DFT results

[r²SCAN+U] triclinic LiMn2TiO6 (space group P1): formation enthalpy = -2.39 eV/atom
[r²SCAN] cubic BaIn4F12 (space group Im-3m): formation enthalpy = -2.82 eV/atom
[r²SCAN] tetragonal ordered Sr4.5Ca0.5Si3 (space group I4/m): formation enthalpy = -0.49 eV/atom
[r²SCAN+rVV10] tetragonal RbPu2Cl5 (space group I4/mcm): formation enthalpy = -2.34 eV/atom